formula, symmetry, method, work function [eV]
Zr3HfSi5Se(010) surface, Cmcm, r²SCAN, 4.9
Mo8Al3N16(10-2) surface, P2/m, r²SCAN, 5.5